First-principles data

We ran r2SCAN meta-GGA on a Ga atom (bonded to 5 O; 3.60 Å from the defect) at an O vacancy (charge +2; the missing O was bonded to 2 In and 1 Ga; nearest metals Ga at 2.0 Å, In at 2.0 Å, In at 2.5 Å, In at 3.4 Å and In at 3.4 Å) in amorphous oxide of In and Ga in the atomic ratio 2:1 (remark: not checked against measurements; a learned potential made the glass; without the cell's charged background, about 0.2 eV higher per unit of positive charge; with the core hole its sign may differ) and found that its initial-state Ga 1s binding-energy shift (relative to its element's mean in the defect-free film) is 0.15 eV and its initial-state Ga 1s binding-energy shift (relative to the same atom without the defect) is 0.11 eV.
When an F atom (bonded to Sn, and to 2 Cu of the surface) of intact adsorbed SnF4 on bare Cu(111) surface (adsorbed at an areal density of 1.14/nm²) is calculated with PBEsol ΔSCF on r²SCAN+rVV10 geometries (remark: its lab check passed, but had no case like this; partly dissociated, with a bond stretched by over 18%), the core-level F 1s binding energy (from the Fermi level, calibrated to one measured line) is 683.64 eV.
We ran r2SCAN meta-GGA on an O atom (bonded to 3 In at 2.05 to 2.12 Å) in amorphous In2O3 (defect-free, quenched sample 6) (remark: such values missed their lab check; a learned potential made the glass) and found that its quadrupole coupling C_Q of ¹⁷O is 4.07 MHz and its field-gradient asymmetry η is 0.27.
We ran ωB97M-V//r²SCAN+rVV10 on the reaction Ge* + SiCl4(g) → [1 Si in Ge's place]* + GeCl4(g) at a top Ge atom (originally bonded to 5 O) on GeO2 (rutile, P4₂/mnm, clean (110) surface) (in-plane supercell area: 1.43 nm2) (remark: not checked against measurements; sensitive to the slab's thickness) and found that its reaction energy of the conversion is -1.15 eV.
We ran r²SCAN with HSE06 band edges on substitutional Re on the C site (ReC) in orthorhombic silicon carbodiimide nitride (Si2CN4) (Aea2) (μ_i = μ_i(pure element) for every species) (remark: not converged with the cell's size; not checked against measurements) and found that its formation energy with Fermi level in mid gap is 3.74 eV and its most stable charge with Fermi level in mid gap is -1 e.
We ran r2SCAN meta-GGA on an In atom (neighbours O at 2.08, 2.10, 2.13 and 2.23 Å; H at 1.89 Å; nearest metal In at 3.15 Å; 1.89 Å from the defect) at an O vacancy holding one H (charge 0; as H on metal; the missing O was bonded to 2 In and 1 Ga; nearest metals Ga at 2.0 Å, In at 2.0 Å, In at 2.1 Å, In at 3.7 Å and Ga at 3.7 Å) in amorphous In-Ga oxide (In:Ga = 1:1) (remark: a learned potential made the glass; it may ionize in a larger cell; this form is never the stable one in HSE06) and found that its net s spin on the atom (in its PAW sphere) is -0.003 electrons, its net p spin on the atom (in its PAW sphere) is 0.008 electrons and its net d spin on the atom (in its PAW sphere) is 0.007 electrons.
When substitutional Ge on the N site (GeN) in cubic zirconium nitride (ZrN) (Fm-3m) is calculated with r2SCAN meta-GGA, the Bader charge of Ge is -1.73 e, the magnetic moment of Ge is 0 μB, the relaxation volume is 15.7 Å³ and the shortest Ge-Zr distance is 2.46 Å.
When fluorinated anatase TiO2(101), with 5.2 terminal F and 5.2 bridging F per nm², after adsorbing 1.7 HF per nm² (1.16 nm² cell) is calculated with r²SCAN+rVV10 (remark: a rebuilt layer, which a real surface needn't reach), the shift of the vacuum level from the unmodified surface (against the potential deep in the slab) is -0.85 eV.
When O-deficient site (V_O) with 2 H added, close to the a-ZrO2/a-SiO2 interface (within non-crystalline ZrO2, 0.3 Å from interface no. 1) is calculated with HSE06 hybrid DFT (remark: one site in one model; not checked against measurements), the binding energy (positive if bound) relative to 2 free H atoms (charge +1 before and after) is 4.58 eV, the binding energy (positive if bound) relative to 2 free H atoms (charge 0 before and after) is 5.14 eV, the binding energy (positive if bound) relative to 2 free H atoms (charge -1 before and after) is 5.26 eV, the binding energy (positive if bound) relative to 2 free H atoms (charge -2 before and after) is 5.73 eV and the binding energy (positive if bound) relative to 2 free H atoms (Fermi level at the CBM of amorphous ZrO2) is 5.73 eV.
When a Si dangling bond back-bonded to three O atoms near the interface of SiO2 on Si0.75Ge0.25(110) strained to Si (4.3 Å into the amorphous SiO2 from interface 2, total charge 0, reaction: Si-F + H2O → Si-OH + HF) is calculated with r2SCAN meta-GGA (remark: one path at one site in one model; not checked against measurements), the forward barrier is 1.29 eV, the reverse barrier is 0.74 eV and the reaction energy (final less initial state) is 0.55 eV.
We ran HISS on a B–vacancy defect pair (BC–VSi) in 4H-silicon carbide (P63mc) (hexagonal (h) Si site and quasicubic (k) C site, spin moment 1 μB (q = 0) and 2 μB (q = -1), metastable at q = 0) (remark: the same atoms are lower as another defect; may be a broken-symmetry spin state; such values missed their lab check) and found that its vertical emission energy if radiative (electron capture at charge 0) is 1.85 eV, its vertical photoionization energy (electron release from charge -1) is 2.46 eV, its vertical emission energy if radiative (hole capture at charge -1) is 1.22 eV and its vertical photoionization energy (hole release from charge 0) is 1.84 eV.
When the reaction O-H* + Si3H8 → O-SiH2(SiH3)* + SiH4 (first ligand exchange) on SiO2 (amorphous, OH coverage 4.1 nm⁻²) (computational cell spanning 1.45 nm^2) is calculated with r²SCAN+rVV10 (remark: one patch of a glass that a learned potential made), the zero-point correction to the activation barrier (from the adsorbed state) is -0.08 eV, the zero-point correction to the transition-state energy (relative to the separated reactants) is -0.03 eV, the zero-point correction to the adsorption energy before reaction is 0.05 eV and the zero-point correction to the reaction energy (from the separated reactants to the separated products) is -0.05 eV.